AM05 gives the (110) Zr$_2$Ti$_2$CrN$_5$ surface [I4mm, #107] (8.7 Å thick) (remark: not the ground state) a theoretical band gap of 0.00 eV.